compound; symmetry; system; theory; result
Y2FeAl4Ge2; I4/mmm; -; SevenNet-0 (machine-learned potential); "shear modulus (Hill average) 30.24 GPa; Young's modulus (Hill average) 81.29 GPa; elastic constant C11 132.0 GPa; elastic constant C12 68.10 GPa; elastic constant C13 63.30 GPa; elastic constant C33 129.2 GPa"
rhombohedral ordered Y2Hf0.5Zr1.5O7; R-3m; +3% biaxial strain in the (0001) plane; r²SCAN; "lattice constant a 7.631 Å; lattice constant c 17.79 Å; density 5.731 g/cm³; mean distance to the nearest neighbour 2.139 Å; shortest distance from O to its first shell of neighbours 2.057 Å; longest distance from O to its first shell of neighbours 2.314 Å"